First-principles data

According to harmonic free energies on rev-vdW-DF2, an adlayer of NH3 on Si/Ti-terminated C54-TiSi2(131) (axes a < b < c) (1.11 nm² cell) (remark: not checked against measurements; rough, and ignores reactions) has an equilibrium coverage at 200 °C and 10 Pa NH3 of 0.9 per nm², an equilibrium coverage at 300 °C and 10 Pa NH3 of 0.9 per nm² and an equilibrium coverage at 400 °C and 10 Pa NH3 of 0.0 per nm². According to harmonic free energies on RPBE//rev-vdW-DF2, the CO* adlayer on Sc–Si-terminated ScSi(010) (axis lengths c < a < b) (lateral cell area: 1.16 nm²) (remark: not checked against measurements; rough, and ignores reactions) has an equilibrium coverage at 200 °C and 10 Pa CO of 0.0 per nm², an equilibrium coverage at 300 °C and 10 Pa CO of 0.0 per nm² and an equilibrium coverage at 400 °C and 10 Pa CO of 0.0 per nm². At the harmonic free energies on optB88-vdW//rev-vdW-DF2 level, I-covered NiSi2(111) surface with Si termination (atomic I adlayer) (lateral cell area: 1.15 nm²) (remark: not checked against measurements; rough, and ignores reactions) shows an equilibrium coverage at 400 °C and 10 Pa I2 of 6.1 per nm². According to harmonic free energies on r2SCAN+rVV10//rev-vdW-DF2, the NO/MoSi2(110) adlayer (tetragonal, Mo/Si-terminated substrate) (lateral cell area: 1.25 nm²) (remark: not checked against measurements; rough, and ignores reactions) has an equilibrium coverage at 200 °C and 10 Pa NO of 8.0 per nm², an equilibrium coverage at 300 °C and 10 Pa NO of 8.0 per nm² and an equilibrium coverage at 400 °C and 10 Pa NO of 8.0 per nm². At the harmonic free energies on r2SCAN+rVV10//rev-vdW-DF2 level, an adlayer of NO on Hf/N-terminated HfN(100) (1.03 nm² cell) (remark: not checked against measurements; rough, and ignores reactions; a lower bound, as no denser layer was counted) shows an equilibrium coverage at 200 °C and 10 Pa NO of 7.8 per nm², an equilibrium coverage at 300 °C and 10 Pa NO of 7.8 per nm² and an equilibrium coverage at 400 °C and 10 Pa NO of 7.8 per nm². According to harmonic free energies on RPBE//rev-vdW-DF2, F/Pt(111) adlayer system with atomic F (lateral cell area: 1.29 nm²) (remark: rough, and ignores reactions) has an equilibrium coverage at 200 °C and 10 Pa F2 of 14.8 per nm², an equilibrium coverage at 300 °C and 10 Pa F2 of 14.8 per nm² and an equilibrium coverage at 400 °C and 10 Pa F2 of 14.8 per nm². According to harmonic free energies on RPBE//rev-vdW-DF2, the CO adsorbate layer on the Si termination of HfSi(210) (axis convention b < c < a) (lateral cell area: 1.07 nm²) (remark: not checked against measurements; rough, and ignores reactions) has an equilibrium coverage at 200 °C and 10 Pa CO of 0.0 per nm², an equilibrium coverage at 300 °C and 10 Pa CO of 0.0 per nm² and an equilibrium coverage at 400 °C and 10 Pa CO of 0.0 per nm². According to harmonic free energies on r2SCAN+rVV10//rev-vdW-DF2, Co/Si-terminated CoSi2(110) with an adlayer of I atoms (lateral cell area: 1.21 nm²) (remark: not checked against measurements; rough, and ignores reactions) has an equilibrium coverage at 400 °C and 10 Pa I2 of 6.6 per nm². According to harmonic free energies on RPBE//rev-vdW-DF2, H/Cu(111) adlayer system with atomic H (lateral cell area: 0.9 nm²) (remark: rough, and ignores reactions) has an equilibrium coverage at 200 °C and 10 Pa H2 of 0.0 per nm², an equilibrium coverage at 300 °C and 10 Pa H2 of 0.0 per nm² and an equilibrium coverage at 400 °C and 10 Pa H2 of 0.0 per nm². At the harmonic free energies on optB88-vdW//rev-vdW-DF2 level, an adlayer of NH3 on Si-terminated Mo5Si3(110) (1.01 nm² cell) (remark: not checked against measurements; rough, and ignores reactions) shows an equilibrium coverage at 200 °C and 10 Pa NH3 of 0.0 per nm², an equilibrium coverage at 300 °C and 10 Pa NH3 of 0.0 per nm² and an equilibrium coverage at 400 °C and 10 Pa NH3 of 0.0 per nm².